Simulation summary

r2SCAN on r2SCAN+rVV10 geometries gives a surface Si atom (bonded to 4 O, and to O of the adsorbate; 1.5 Å below the adsorbate-free surface's top heavy atom) beside intact adsorbed MeOH on dehydrated a-SiO₂ surface carrying free OH groups (1.4 per nm²) alongside strained, exposed Si atoms (surface concentration Γ = 0.69 nm⁻²) (remark: one small patch, and a learned potential made the glass; the surface is metastable, as it has a lower form) a ground-state QTAIM charge of Si of 3.23 e and a final-state Bader charge of Si, including the core-hole charge of 3.35 e.

r2SCAN on r2SCAN+rVV10 geometries predicts that a surface Si atom (bonded to 3 Si, and to O of the adsorbate; 0.4 Å below the adsorbate-free surface's top heavy atom) beside intact adsorbed Cr(CO)6 on Si(100)-p(2×2) (clean, buckled dimers) (surface concentration Γ = 0.85 nm⁻²) (remark: less sure, as electrons probably drifted into a level that the hole pulls down) has a final-state Bader charge of Si, including the core-hole charge of -0.60 e.